Calculations on the (0001) surface of α-quartz GeO2 in P3221 (15.2 Å film) with MACE-MPA-0+D3(BJ) (machine-learned potential) yield a surface energy of 0.81 J/m2.